{"formula": "monoclinic Bi₄Te₄SO", "sg": "No. 10", "xc": "r2SCAN+D3(BJ)", "remark": "doubtful: the cell and its end members may not have kept one structure", "energy of mixing from Bi2Te2S and Bi2Te2O in the R-3m structure [meV/atom]": 23.30}